Formula & Symmetry & System & Functional & Remark & Result & experiment \\
\hline
SbTe & P-3m1 & Li substituting for Sb (site 2 of 3), 1 in 24 & HSE06+D3(BJ) & doubtful: it includes the strain energy of another functional's geometry & substitution energy -1.71 eV & - \\
TiSe2 & P63/mmc & sheet, 2 layers & LDA+SOC & - & density of states within about 0.2 eV of the Fermi level 0.402 states/eV per atom & - \\
Ga$_{5}$P$_{3}$As$_{2}$ (100) surface & Imm2 & film thickness 7.8 Å & HISS & - & calculated smallest direct gap 2.094 eV & GaP0.6As0.4 (alloy, F-43m): smallest direct gap 2.16 eV (polycrystal, 1e+17 carriers per cm³, 300 K, electroreflectance) \\
W2Mo2S5Te3 & P3m1 & Sb substituting for Te (site 3 of 3), 1 in 9 & rev-vdW-DF2 & - & substitution energy 0.91 eV & - \\